Calculations on the Sn(Hf)–O(i) complex in monoclinic hafnium oxide (C1-symmetric defect with net charge +1) with PBEsol at r²SCAN's lattice yield an O–O bond length at the defect of 1.401 angstrom.